First-principles data

* InAlAsP in Pmm2: PBE0 calculated band gap E$_{g}$ 2.27 eV
* CoCuNi in Imm2: DFT-LDA calculated band gap E$_{g}$ 0.00 eV